Computed values

At the r2SCAN meta-GGA level, Ta8Ge3C (P422) shows a density of 14.68 g/cm³, a mean distance to the nearest neighbour of 2.516 Å, a lattice constant a of 6.051 Å, a lattice constant c of 5.182 Å and a mean distance from the Ge site to its 10 nearest neighbours of 2.638 Å.
According to r2SCAN meta-GGA, AuZnGa (P-62m) has a density of 11.03 g/cm³, a mean distance to the nearest neighbour of 2.643 Å, a lattice constant a of 7.254 Å, a lattice constant c of 3.292 Å and a mean distance from the Au site to its 11 nearest neighbours of 2.825 Å.
According to r2SCAN meta-GGA, Pd2MgCaGe2 (P-3m1) has a density of 6.186 g/cm³, a mean distance to the nearest neighbour of 2.673 Å, a lattice constant a of 4.330 Å, a lattice constant c of 6.984 Å and a mean distance from the Ge site to its 10 nearest neighbours of 2.862 Å.
At the r2SCAN meta-GGA level, Bi3Cu4Ag4Sb (P-43m) shows a density of 9.635 g/cm³, a mean distance to the nearest neighbour of 2.692 Å, a lattice constant a of 6.276 Å, a mean distance from Sb to its 4 nearest neighbours of 2.641 Å and a mean distance from Bi to its 4 nearest neighbours of 2.744 Å.
According to r2SCAN meta-GGA, Be2C3 (Pnnm) has a density of 2.192 g/cm³, a mean distance to the nearest neighbour of 1.511 Å, a lattice constant a of 4.754 Å, a lattice constant b of 5.477 Å, a lattice constant c of 3.146 Å and a mean distance from the Be site to its 5 nearest neighbours of 1.962 Å.
According to r2SCAN meta-GGA, RhTaNb2 (P4/mmm) has a density of 11.50 g/cm³, a mean distance to the nearest neighbour of 2.796 Å, a lattice constant a of 3.255 Å, a lattice constant c of 6.400 Å and a mean distance from the Nb site to its 14 nearest neighbours of 2.989 Å.
At the r2SCAN+D3(BJ) level, Zr2TiS6 (C2/m) shows a density of 3.616 g/cm³, a mean distance to the nearest neighbour of 2.484 Å, a lattice constant a of 13.15 Å, a lattice constant b of 3.591 Å, a lattice constant c of 8.505 Å and a β of the conventional cell of 104.9 °.
According to HSE06 hybrid DFT, elpasolite AlKCs2F6 has a density of 4.139 g/cm³, a mean distance to the nearest neighbour of 2.183 Å, a lattice constant a of 8.944 Å and a mean distance from the Al site to its 6 nearest neighbours of 1.830 Å.
Measurements on ZnSe (phase not stated) find a density of 5.28 g/cm³ (4 K). According to HSE06 hybrid DFT, ZnSe (P3m1) has a density of 5.174 g/cm³, a mean distance to the nearest neighbour of 2.468 Å, a lattice constant a of 4.030 Å, a lattice constant c of 32.94 Å and a mean distance from the Se site to its 4 nearest neighbours of 2.469 Å.
According to r2SCAN meta-GGA, SnPtS4 (P2/m) has a density of 6.042 g/cm³, a mean distance to the nearest neighbour of 2.422 Å, a lattice constant a of 5.444 Å, a lattice constant b of 3.744 Å, a lattice constant c of 5.962 Å and a β of the conventional cell of 90.74 °.
At the HSE06 hybrid DFT level, ordered Ca0.25Sr0.75S (P4/mmm) shows a density of 3.382 g/cm³, a mean distance to the nearest neighbour of 2.931 Å, a lattice constant a of 4.217 Å, a lattice constant c of 11.90 Å and a mean distance from the Ca site to its 6 nearest neighbours of 2.954 Å.
According to r2SCAN meta-GGA, Nb5Mo3 (Pmm2) has a density of 9.194 g/cm³, a mean distance to the nearest neighbour of 2.778 Å, a lattice constant a of 3.223 Å, a lattice constant b of 6.464 Å, a lattice constant c of 6.523 Å and a mean distance from the Nb site to its first shell of neighbours of 2.995 Å.
According to HSE06 hybrid DFT, KCsSe (P4/nmm) has a density of 3.434 g/cm³, a mean distance to the nearest neighbour of 3.377 Å, a lattice constant a of 5.307 Å, a lattice constant c of 8.617 Å and a mean distance from the Se site to its 9 nearest neighbours of 3.605 Å.
At the r2SCAN meta-GGA level, GaNiRuSi (Pmmm) shows a density of 8.704 g/cm³, a mean distance to the nearest neighbour of 2.493 Å, a lattice constant a of 2.919 Å, a lattice constant b of 4.042 Å, a lattice constant c of 4.165 Å and a mean distance from the Si site to its 8 nearest neighbours of 2.518 Å.
According to r2SCAN meta-GGA, Al6P3SbAs2 (Cm) has a density of 3.217 g/cm³, a mean distance to the nearest neighbour of 2.414 Å, a lattice constant a of 14.85 Å, a lattice constant b of 3.991 Å, a lattice constant c of 9.534 Å and a β of the conventional cell of 105.8 °.
At the r2SCAN meta-GGA level, BiBaO2Br (I4mm) shows a density of 6.658 g/cm³, a mean distance to the nearest neighbour of 2.552 Å, a lattice constant a of 4.070 Å, a lattice constant c of 13.80 Å and a mean distance from the Br site to its 20 nearest neighbours of 3.862 Å.
At the r2SCAN meta-GGA level, Ni3RuY2 (R-3m) shows a density of 8.032 g/cm³, a mean distance to the nearest neighbour of 2.679 Å, a lattice constant a of 5.042 Å, a lattice constant c of 12.81 Å and a mean distance from the Ru site to its 6 nearest neighbours of 2.585 Å.
According to r2SCAN meta-GGA, PdNb2C (R-3m) has a density of 8.791 g/cm³, a mean distance to the nearest neighbour of 2.340 Å, a lattice constant a of 3.101 Å, a lattice constant c of 20.71 Å and a mean distance from the Pd site to its 12 nearest neighbours of 2.980 Å.
According to r2SCAN meta-GGA, YPdAl5 (P4/mmm) has a density of 4.303 g/cm³, a mean distance to the nearest neighbour of 2.677 Å, a lattice constant a of 4.303 Å, a lattice constant c of 6.882 Å and a mean distance from the Pd site to its 8 nearest neighbours of 2.557 Å.
According to r2SCAN meta-GGA, L10 PdAu has a density of 15.47 g/cm³, a mean distance to the nearest neighbour of 2.766 Å, a lattice constant a of 3.205 Å, a lattice constant c of 3.171 Å and a mean distance from the Pd site to its 12 nearest neighbours of 2.906 Å.
According to r2SCAN meta-GGA, Au2CuAl (Cmmm) has a density of 13.24 g/cm³, a mean distance to the nearest neighbour of 2.705 Å, a lattice constant a of 6.094 Å, a lattice constant b of 6.096 Å, a lattice constant c of 3.272 Å and a mean distance from the Au site to its 12 nearest neighbours of 2.819 Å.
At the r2SCAN meta-GGA level, Al3Cu2Ru (P-3m1) shows a density of 6.567 g/cm³, a mean distance to the nearest neighbour of 2.534 Å, a lattice constant a of 4.163 Å, a lattice constant c of 5.207 Å and a mean distance from the Ru site to its 8 nearest neighbours of 2.575 Å.
At the HSE06 hybrid DFT level, YLa3O8 (Cm) shows a density of 5.945 g/cm³, a mean distance to the nearest neighbour of 2.035 Å, a lattice constant a of 13.92 Å, a lattice constant b of 4.033 Å, a lattice constant c of 6.731 Å and a β of the conventional cell of 110.5 °.
At the r2SCAN meta-GGA level, PdNa3 (I4/mmm) shows a density of 3.193 g/cm³, a mean distance to the nearest neighbour of 3.094 Å, a lattice constant a of 5.053 Å, a lattice constant c of 7.144 Å and a mean distance from the Na site to its 12 nearest neighbours of 3.254 Å.